DFT results

crystal	space group	case	functional	formation energy [eV/atom]
Cr₂InNi	P4mm	-	DFT-r2SCAN	0.07
C₄HfZr₄	P2/c	-	DFT-r2SCAN	-0.97
CuO₅Sc₃	P2₁/m	-	DFT-r2SCAN	-3.24
O₅VW	P4/n	-	r2SCAN+U+rVV10	-2.26
BiS₄Te	C2	treated as non-magnetic	r2SCAN+rVV10	-0.13
CuF₃V	P3	-	r2SCAN+U	-2.49
B₃Mn₄V	I4/mcm	-	DFT-r2SCAN	-0.37
ordered Sn₀.₈Si₀.₂	P3	-	DFT-r2SCAN	0.07
Sr2Gd2O5	Pbam	-	DFT-r2SCAN	-3.36
B₂MnO₈Si₂	P-3	-	r2SCAN+U	-2.78
F₆MnTc	P2/c	-	r2SCAN+U	-2.67
Al₃HfSi	P-4m2	treated as non-magnetic	DFT-r2SCAN	-0.27
Nb4Ge3	P2/m	-	DFT-r2SCAN	-0.49
Fe7CoRh6	P4/mmm	-	DFT-r2SCAN	-0.23
Fe₃In	Pm-3m	-	DFT-r2SCAN	0.14
Co₃Si	P6₃/mmc	-	DFT-r2SCAN	-0.14
Co₃Fe₂Sn	P-3m1	-	DFT-r2SCAN	-0.09
MoN₅Y₃	P2₁/c	-	DFT-r2SCAN	-1.49
B₄CdHf₃	P-6m2	-	DFT-r2SCAN	-0.80
Al₂AuCr	Pmn2₁	treated as non-magnetic	DFT-r2SCAN	0.01
Ir₂O₆Si	P2₁	-	DFT-r2SCAN	-1.55
orthorhombic F₆Te	-	-	r2SCAN+rVV10	-2.22
B₉Br₃HN₉Sb₂	C2	-	r2SCAN+rVV10	-1.12
COZn₄	P1	-	DFT-r2SCAN	-0.46